DFT results

1. rhombohedral MgPd5 (#155): DFT (r2SCAN) calculated energy band gap 0.00 eV
2. tetragonal MgGeAs2 (#122), at p = 2 GPa: DFT (PBEsol) calculated energy band gap 0.85 eV
3. tetragonal Ag4InSnSb2 (#115): hybrid DFT (HSE06) calculated energy band gap 0.00 eV
4. rhombohedral In4BAs4Sb (#160): v2-sregTM calculated energy band gap 0.00 eV
5. NaLiSc2S4 (P3m1), at 4 GPa: GW (G₀W₀@r²SCAN) calculated energy band gap 2.97 eV
6. tetragonal Mg5PdIn2 (#139), ε_biax = -1% in the (001) plane: hybrid DFT (HSE06) calculated energy band gap 0.00 eV
7. tetragonal Ca3HfZrO7 (#107): GW (G₀W₀@HSE06) calculated energy band gap 5.45 eV
8. Cu2CdHfSe4 (P1): evGW0@r²SCAN calculated energy band gap 0.60 eV
9. Hf3GaC2 (P63/mmc): BEEF-vdW calculated energy band gap 0.00 eV
10. monoclinic YNbO4, ε_biax = -1.5% in the (010) plane: hybrid DFT (HSE06) calculated energy band gap 5.26 eV; vs lab value: unstrained YNbO4 (C2/c): optical gap 4.3 eV (luminescence excitation spectrum)
11. tetragonal NaAlSiO4 (#82), at the lattice parameters of AgAlSiO4: DFT (PBEsol) calculated energy band gap 4.86 eV
12. triclinic SrAg2GeS2Se2 (#1), ε_biax = -1% in the (010) plane: evGW@r²SCAN calculated energy band gap 1.32 eV
13. Pd3Fe7 (C2/m), spins alternating (010) planes: r²SCAN+rVV10 calculated energy band gap 0.00 eV
14. hexagonal LiTaO2 (#194): AM05 calculated energy band gap 1.89 eV
15. trigonal Hg2Be4SeTe5 (#156): PBEsol+D3 calculated energy band gap 0.00 eV
16. cubic WPt7 (#225): vdW-DF2 calculated energy band gap 0.00 eV